First-principles data

crystal, symmetry, system, functional, remark, result
β-Si3N4(0001) with a mixed termination of 6.0 NH2 nm⁻² and 6.0 NH nm⁻², -, "etch step (*N)2SnF2 + HF(g) → (*N)SnF3···*NH (HF adding across the Sn-N back bond; once the site has reacted with 1 HF; Sn in place of the reacting Si atom; the site also has a dative bond to *NH2), 1.50 nm² cell", r2SCAN+rVV10, -, "position of the slab's highest filled level prior to reaction, with the vacuum level set to zero -4.71 eV; E_LUMO (slab, before reaction, vs. vacuum) -1.01 eV; change in outward dipole moment per cell from the initial surface to the transition state -0.28 e Å"
the gas-phase dissociative electron attachment e⁻ + MoCl(NCMe) → Mo(NCMe) + Cl⁻, -, NCMe: acetonitrile, CCSD(T)//ωB97X-D3(BJ), not checked against measurements; a ground state's spin is unsure, thermodynamic threshold (T = 0 K) 1.01 eV
"Mo(NMe2)4 adsorbed on TiN(111), with a full layer of O in the places of the next N, and H on one O in three", -, "coverage 1.08 per nm², intact", r2SCAN+rVV10, "an idealized termination; at best metastable, as a reacted form is lower in r2SCAN+rVV10", shortest H···N hydrogen-bond distance (surface O-H donor) 1.73 angstrom; largest change in Mo-N bond length on adsorption 0.051 angstrom; largest change in C-N bond length on adsorption 0.017 angstrom
"V_O defect in amorphous In-Ga-Zn oxide, In/Ga/Zn = 2/3/1", -, 174-atom sample no. 8, HSE06 + transition-state theory with r2SCAN prefactors, a learned potential made the glass; not checked against measurements; corrected for the glass's own relaxation, log₁₀(D / cm² s⁻¹) in charge state +2 at 100 °C -16.6; log₁₀(D / cm² s⁻¹) in charge state +2 at 200 °C -13.5; log₁₀(D / cm² s⁻¹) in charge state +2 at 300 °C -11.5; log₁₀(D / cm² s⁻¹) in charge state +2 at 400 °C -10.2
gaseous OsO, -, name: osmium monoxide, CCSD(T)//ωB97X-D3(BJ), not checked against measurements; a ground state's spin is unsure; lacks the spin-orbit correction, IE_ad 8.84 eV; vertical electron affinity 1.49 eV; adiabatic EA 1.98 eV
Zr5Pb3Si, #193, r2SCAN structure, HSE06 + Boltzmann transport with a constant mean free path, not checked against measurements, transverse orbital magnetoresistance Δρ/ρ at Bλ = 100 T nm (averaged over three axes) 4.0 %; transverse orbital magnetoresistance Δρ/ρ at Bλ = 1000 T nm (averaged over three axes) 76 %; ordinary (orbital) longitudinal magnetoresistance averaged over three axes at a field–mean-free-path product of 100 T nm 2.0 %; ordinary (orbital) longitudinal magnetoresistance averaged over three axes at a field–mean-free-path product of 1000 T nm 25 %
the aqueous cleavage of the Si-O bond of Si(CH3)2F-OSiH3 (a cluster model of a low-k organosilicate) by F⁻, -, "3 further explicit waters, etchant at 1 mol/L, associative path", PBE0-D3(BJ)/SMD//B3LYP-D4, this method missed its lab check, "reactant-complex free energy at 25 °C, referenced to the free reactants 40.3 kJ mol⁻¹; activation free energy from the separated reactants to the first transition state (Si–F bond formation) at 25 °C 57.0 kJ mol⁻¹; Gibbs energy of the addition intermediate at 25 °C measured from the isolated reactants 45.2 kJ mol⁻¹; free energy of the second transition state (Si–O bond breaking) relative to the isolated reactants at 25 °C 75.2 kJ mol⁻¹; Gibbs free energy of the product complex relative to the separated reactants at 25 °C 56.6 kJ mol⁻¹"
dissociative ionization of gas-phase CF3COOH by electron impact to give CF2C(O)OH⁺ + F + 2e⁻, -, parent molecule: trifluoroacetic acid, B2GP-PLYP-D3(BJ)//ωB97X-D3(BJ), this method's mean absolute error is over its lab check's limit, thermodynamic threshold (T = 0 K) 13.85 eV
amorphous phase of InGaZnO4 (270 K/ps quench), -, "O atom (bonded to 3 In and 1 Ga; 2.86 Å from the defect) at an O vacancy (charge 0; the missing O was bonded to 1 In and 2 Zn; nearest metals Zn at 1.4 Å, In at 1.7 Å, Zn at 1.8 Å, In at 3.2 Å and Zn at 3.5 Å)", HSE06 on r2SCAN geometries, such values missed their lab check; a learned potential made the glass; the structure isn't a minimum in HSE06, ¹⁷O quadrupolar coupling constant C_Q -1.38 MHz
amorphous indium gallium zinc oxide with an atomic ratio of In:Ga:Zn = 1:3:2, -, "Zn atom (neighbours O at 1.94, 2.04 and 2.07 Å; H at 1.66 Å; nearest metal Ga at 2.83 Å; 1.66 Å from the defect) at an O vacancy holding one H (charge +1; as H on metal; the missing O was bonded to 1 In, 1 Ga and 1 Zn; nearest metals Zn at 1.8 Å, In at 2.2 Å, Ga at 2.7 Å, Zn at 3.3 Å and Zn at 3.7 Å)", LAK on r2SCAN geometries, such values missed their lab check; a learned potential made the glass, nuclear quadrupole coupling constant C_Q of ⁶⁷Zn 20.7 MHz; electric field gradient asymmetry parameter 0.32
clean Ru(0001) vs. SiOCH modelled as methylated a-SiO2 with 2.8 Si-CH3/nm² and 1.4 OH/nm², -, "initial uptake of bis(ethylcyclopentadienyl)ruthenium after the inhibitor chlorotrimethylsilane (100 Pa; a layer with a one-molecule gap in each cell wherever it stays), precursor at 10 Pa", transition-state theory on r2SCAN+rVV10 (no better than guessing on published processes), "this method missed its lab check on sticking probabilities; first steps on ideal surfaces, not a film's selectivity; one patch of a glass that a learned potential made; the slab may have a lower form; this approach missed its lab check on selectivity; uptake on Ru(0001) may be too high; uptake on SiOCH may be too high", log10 of the uptake rate ratio of Ru(0001) to SiOCH at 250 °C 18.6; log10 of the uptake rate ratio of Ru(0001) to SiOCH at 350 °C 15.6
the reaction Co(C2H5)Cl* + H* → CoCl* + C2H6* on Co(0001), -, -, rev-vdW-DF2, this method puts whole depositions too far uphill, reaction energy with each species adsorbed separately 0.20 eV
"Ba-doped m-Hf0.5Zr0.5O2 (P21/c), 3.12 cat% Ba, with 1.56% compensating O vacancies", -, "clamped to the polar phase's (111) plane at +2% biaxial strain, in its own lowest orientation, one quasi-random Zr16Hf15BaO63 cell", r2SCAN+rVV10, -, density 8.094 g cm⁻³; effective frequency of the polar phonons 334 1/cm
B1 LaS, -, r2SCAN structure, PBEsol + Boltzmann transport with a constant mean free path, "the same calculation in r2SCAN missed its lab check; without dispersion, so weakly bound layers or chains may lie too far apart", "apparent carrier density 1/(e·abs(⟨RH⟩)) at 295 K 2.29 ×10²² cm⁻³; μ_Hall/ℓ (T = 295 K, MFP ℓ in nm) 2.39 cm² V⁻¹ s⁻¹"
adsorbed SO2 on clean NiAl(110), -, "coverage 1.08 per nm², intact", r2SCAN+rVV10, -, surface deformation energy 0.45 eV; adsorbate preparation energy 1.74 eV; interaction energy between the deformed adsorbate and the deformed surface -4.64 eV; nonlocal correlation contribution to the adsorption energy (dispersion) -0.28 eV; zero-point vibrational energy difference upon adsorption 0.03 eV; maximum harmonic frequency of the adsorbate 823 1/cm
Ga, #63, -, r2SCAN with spin–orbit coupling, not checked against measurements; the lattice has imaginary phonons at 295 K in one or more functionals, areal ballistic conductance for transport normal to the (111) plane 1.08 ×10¹⁵ S/m²; direction-averaged specific Sharvin conductance 1.05 ×10¹⁵ S/m²
"Cl_i defect in amorphous In-Ga-Zn oxide, cation ratio In:Ga:Zn = 4:2:3", -, "at a site where it rests at charge -1 as a chloride ion, with Cl bonded to Zn at 2.39 Å, Zn at 2.44 Å, Zn at 2.54 Å, Fermi level at the conduction band minimum, against ½Cl2", r2SCAN, a learned potential made the glass; not checked against measurements; one site in one model, E_f (q = -1) -0.76 eV
Ta at the coincidence interface of Mo(110) with Ta-terminated WC-type TaN(0001), -, "substituting on the most compressed Mo site, one solute atom per 1.05 nm², matched at 15:14 surface cells, rotated by 0.4°, TaN strained by 1.4% and -0.7%", r2SCAN, "not checked against measurements; an idealized interface, with no sites tried inside the TaN", "solute segregation energy, referenced to a substitutional site in bulk Mo (negative values favour segregation) 0.04 eV"
amorphous oxide of In and Ga in the atomic ratio 3:1, -, "O atom (bonded to 2 In and 1 Ga at 1.85 to 2.14 Å), defect-free, quenched sample 2", r2SCAN with semicore states, such values missed their lab check; a learned potential made the glass, ¹⁷O quadrupolar coupling constant C_Q 3.77 MHz
amorphous SiO2 with 4.1 OH/nm², -, "NH3 adsorbed on a full inhibitor layer of acetic acid (bound by AcOH + OH* → C2H3O2* + H2O; 3.4 per nm²), 1.45 nm² cell", HSE06-D3(BJ)//r2SCAN+rVV10, r2SCAN+rVV10 missed its lab check on layers' densities and losses; one patch of a glass that a learned potential made; the slab has a lower form, molecular adsorption energy (negative if bound) -0.50 eV
GaSb, #216, "(110) antiphase boundary, under 2% tensile biaxial strain in the plane, repeated every 30 Å", HSE06 on r2SCAN geometries, not checked against measurements; the cell has little or no gap, "calculated BGN 0.132 eV; valence band maximum relative to that of the perfect crystal 0.130 eV; conduction-band-edge shift with respect to the defect-free crystal, ΔE_CBM -0.002 eV; calculated Eg without the fault 0.364 eV"
amorphous ZrO2, -, "reaction Zr-O + H2 → Zr-H + H-O of one molecule with one Zr-O bond, at one 2.16 Å bond picked for a low product, with the attacked Zr bonded to 6 O, and the leaving O to 3 Zr at angles of 101° and 102° to the bond, with the molecule beside it, before it reacts", r2SCAN+rVV10, a learned potential made the glass; other bonds change too, net atomic charge on the attacked Zr (Bader) 2.63 e; Bader charge of the leaving oxygen -1.33 e; Bader charge of the molecule-derived attacking H 0.03 e; transferred-H Bader charge -0.06 e
an O vacancy holding one H in amorphous In2O3, -, -, HSE06 (relaxed in HSE06), "a learned potential made the glass; not checked against measurements; the RPA puts such levels lower in energy; only 7 of 21 sites gave a value; leaves out sites that trap nothing; some of its traps are shallow in r2SCAN, and may ionise in a larger cell", "site-to-site standard deviation of the +1/-1 thermodynamic transition level 0.13 eV; site-to-site standard deviation of the +1/-1 thermodynamic transition level, allowing any energy-lowering hop in each charge state 0.17 eV"
amorphous Al2O3 with 7.2 OH per nm², -, "reaction [C6H6N]* + MoO2Cl2 → Cl* + [C6H6N]MoO2Cl at a full inhibitor layer of aniline (bound by aniline + OH* → C6H6N* + H2O; 4.5 per nm²), 1.11 nm² cell, gas at 10 Pa", transition-state theory on HSE06-D3(BJ)//r2SCAN+rVV10, "not checked against measurements; from a constrained structure, not a true saddle; one patch of a glass that a learned potential made; the constraint may raise the top; the slab has a lower form; with estimated vibrations", "log10 of the net rate per site in s⁻¹ at 250 °C, ignoring competing reactions -11.5; log10 of the net rate per site in s⁻¹ at 400 °C, ignoring competing reactions -9.0; log10 of the net rate per site in s⁻¹ at 550 °C, ignoring competing reactions -7.4"
Ti(N(CH3)2)3Cp adsorbed on Si/Ti-terminated C54-TiSi2(131) (axes a < b < c), -, -, r2SCAN+rVV10//rev-vdW-DF2, "the same calculation in rev-vdW-DF2 missed its lab check on binding energies; some starts fell apart, so it may be short-lived", "harmonic ΔG_ads at 200 °C, 10 Pa -0.55 eV; harmonic ΔG_ads at 300 °C, 10 Pa -0.23 eV; harmonic ΔG_ads at 400 °C, 10 Pa 0.09 eV"
an isolated pair of neutral Zn and Hg atoms, -, lowest electronic state found, scalar-relativistic r2SCAN, -, energy of the next electron configuration found above the lowest at 0.35 Å separation 0.36 eV; energy of the next electron configuration found above the lowest at 0.4 Å separation 0.97 eV; energy of the next electron configuration found above the lowest at 1.1 Å separation 0.18 eV; energy of the next electron configuration found above the lowest at 1.2 Å separation 0.69 eV; energy of the next electron configuration found above the lowest at 1.3 Å separation 0.20 eV; energy of the next electron configuration found above the lowest at 1.4 Å separation 0.17 eV
O vacancy near the interface of amorphous Al2O3 on the (001) surface of bixbyite In2O3, -, "2.4 Å into the bixbyite In2O3 from interface 1, total charge 0, reaction: the O vacancy + H2 → 2 H on its cations", r2SCAN + transition-state theory with a kT/h prefactor, one path at one site in one model; not checked against measurements, log10 of the ZPE-corrected forward rate constant in s⁻¹ at 125 °C 10.0; log10 of the ZPE-corrected forward rate constant in s⁻¹ at 400 °C 11.4
rock-salt PdH, -, r2SCAN structure, r2SCAN + Boltzmann transport with a constant relaxation time, this method missed its lab check on Hall coefficients for a constant mean free path; the lattice has imaginary phonons at 295 K in one or more functionals, initial slope dρ_H/dB of the ordinary Hall resistivity at 295 K (negative if electron-like) -0.737 ×10⁻¹⁰ m³/C
the gas-phase silylation AlH(CH3)2 + SiHCl3 → Al(SiCl3)(CH3)2 + H2, -, -, ωB97X-D3(BJ), -, "ΔS‡(298 K, 1 bar) relative to separated reactants on the singlet surface -167.2 J/(mol K); zero-point vibrational energy contribution to the enthalpy of activation from separated reactants along the singlet path 1.6 kJ mol⁻¹"
interstitial H near the interface of HfO2/SiO2 on Si0.75Ge0.25(001) strained to Si, -, "1.6 Å into the amorphous SiO2 from interface 4, the lower (001) face of Si0.75Ge0.25 against SiO2, bonded to 1 O at charge +1, bonded to 1 Si at charge -1", HSE06, "one site in one model; the H stays a proton, with its electrons on the stack's own atoms; this method missed its lab check", "A_iso(29Si) of the atom with the highest spin population, q = 0 -457.4 MHz"
reaction HOCH2CH2OH(g) → 2 CH2OH(g), -, parent molecule: ethylene glycol, B2GP-PLYP-D3(BJ)//ωB97X-D3(BJ), not checked against measurements, bond cleavage energy at 0 K 3.49 eV
"He–Ge pair (neutral atoms, isolated)", -, lowest electronic state found, scalar-relativistic r2SCAN, -, highest occupied molecular orbital (HOMO) energy at r = 0.3 Å -6.63 eV; highest occupied molecular orbital (HOMO) energy at r = 0.35 Å -6.63 eV; highest occupied molecular orbital (HOMO) energy at r = 0.4 Å -6.65 eV; highest occupied molecular orbital (HOMO) energy at r = 0.45 Å -6.70 eV; highest occupied molecular orbital (HOMO) energy at r = 0.5 Å -6.61 eV; highest occupied molecular orbital (HOMO) energy at r = 0.6 Å -6.18 eV